1. Sc2AgSe (space group Cmcm): r²SCAN volume 20.7 Å³/atom